According to PET-OMat-S (machine-learned potential), TaIr2 (Cmmm) has a lowest zone-center optical phonon frequency (negative if imaginary) of 62.75 cm^-1.
According to PBEsol, tetragonal AuZrP₂ (gold zirconium phosphide) (P4/nmm) has a lowest zone-center optical phonon frequency (negative if imaginary) of -87.08 cm^-1.
At the PBEsol level, PdAuSb<sub>4</sub> (P4/mmm) shows a lowest zone-center optical phonon frequency (negative if imaginary) of 66.81 cm^-1.
According to PET-OMat-S (machine-learned potential), NiAu<sub>8</sub> (I4/mmm) has a lowest zone-center optical phonon frequency (negative if imaginary) of 50.89 cm^-1.
According to PET-MAD-S 1.6 (machine-learned potential), Ca<sub>3</sub>Ag<sub>3</sub>SbP<sub>2</sub> (P-6) has a lowest zone-center optical phonon frequency (negative if imaginary) of 64.69 cm^-1.
According to HSE06+D3(BJ), C<sub>7</sub>H<sub>10</sub>O<sub>5</sub> (P2<sub>1</sub>) (at 3 GPa) has a lowest zone-center optical phonon frequency (negative if imaginary) of 62.85 cm^-1.
At the PBEsol level, NbV<sub>4</sub>Ir (F-43m) shows a lowest zone-center optical phonon frequency (negative if imaginary) of 92.89 cm^-1.
According to SevenNet-0 (machine-learned potential), Ir<sub>3</sub>CuAl<sub>3</sub> (R3m) has a lowest zone-center optical phonon frequency (negative if imaginary) of 38.50 cm^-1.
According to MACE-MPA-0 (machine-learned potential), In5SnAsP2Te (P1) has a lowest zone-center optical phonon frequency (negative if imaginary) of 52.37 cm^-1.
At the PET-OMAD-S (machine-learned potential) level, SiSn (P6<sub>3</sub>mc) shows a lowest zone-center optical phonon frequency (negative if imaginary) of 46.66 cm^-1.
At the PET-OMat-S (machine-learned potential) level, Sn<sub>5</sub>Se<sub>4</sub>Te (I4/mmm) shows a lowest zone-center optical phonon frequency (negative if imaginary) of -48.94 cm^-1.
At the MACE-MPA-0 (machine-learned potential) level, ScNbCu<sub>4</sub>Ga<sub>2</sub> (P4/mmm) shows a lowest zone-center optical phonon frequency (negative if imaginary) of 10.33 cm^-1.
At the r2SCAN level, CdZn5S5Se (P3m1) shows a lowest zone-center optical phonon frequency (negative if imaginary) of 34.91 cm^-1.
According to rigid-ion Morse (force field), Ba<sub>3</sub>Sc<sub>4</sub>O<sub>9</sub> (R-3) has a lowest zone-center optical phonon frequency (negative if imaginary) of 50.10 cm^-1.
According to LDA, CdSb<sub>2</sub> (Pa-3) has a lowest zone-center optical phonon frequency (negative if imaginary) of 21.89 cm^-1.
According to HISS, ReFeRhGe (F-43m) (remark: doubtful) has a lowest zone-center optical phonon frequency (negative if imaginary) of 139.2 cm^-1.